DFT-r2SCAN gives tetragonal CaY2Au3 [P4/mmm, #123] a volume per atom of 23.3 Å³/atom.
DFT-PBEsol gives K2AlO2F [P-3m1] an average electron effective mass of 0.43 m₀.
optB88-vdW predicts that LiAgZnSiSe3Te [P1] has a volume per atom of 25.4 Å³/atom.
PBEsol on HSE06 bands+SOC gives trigonal BSe [P-3m1, #164] (remark: doubtful) a directionally averaged hole mobility at room temperature of 247.6 cm² V⁻¹ s⁻¹ and a hole mobility within the (001) plane at room temperature of 136.0 cm² V⁻¹ s⁻¹.
SevenNet-l3i5 (machine-learned potential) predicts that Sc4Pd3AuAg4 [Imm2] has an arithmetic mean of the Voigt and Reuss shear moduli of 28.36 GPa, a Hill Young's modulus E_H of 78.10 GPa, a highest Γ-point phonon frequency of the simulation cell of 214.0 1/cm, a ΔE_mix vs. I4mm ScAuAg and I4mm ScPdAg of 0.231 meV atom⁻¹, a Poisson's ratio (Voigt–Reuss–Hill average) of 0.377 and a longitudinal sound velocity v_l (polycrystalline) of 4.113 km s⁻¹.
vdW-DF2 predicts that trigonal AlSbO4 [P3121, #152] has a volume per atom of 16.2 Å³/atom.
DFT-PBEsol predicts that rhombohedral LaAuSeTe [R-3m, #166] has a DOS within ~0.2 eV of E_F of 0.038 states/eV per atom.
DFT-HSE06 predicts that double perovskite Ba2InTaO6 has a calculated lowest direct bandgap of 5.898 eV.
DFT-r2SCAN gives tetragonal Au3Hg2In3Te8 [P-4, #81] (on the lattice of Ag3Hg2In3Te8) a lowest optical phonon frequency at Γ (imaginary shown as negative) of 10.08 1/cm.
r²SCAN+SOC predicts that tetragonal Pt5Au [P4/mmm, #123] (+2.4% biaxial strain in the (001) plane) has a DOS within ~0.2 eV of E_F of 1.205 states/eV per atom and a mean in-plane stress (negative in compression) of 3.346 GPa.
DFT-PBEsol gives rhombohedral Ag3AuTeSe [R3, #146] an arithmetic mean of the Voigt and Reuss shear moduli of 11.97 GPa, a Hill Young's modulus E_H of 33.64 GPa, a C11 of 66.20 GPa, a C12 of 48.62 GPa and a C13 of 41.13 GPa.
DFT-r2SCAN gives hexagonal MgSn5 [P-62m, #189] a DOS within ~0.2 eV of E_F of 0.476 states/eV per atom.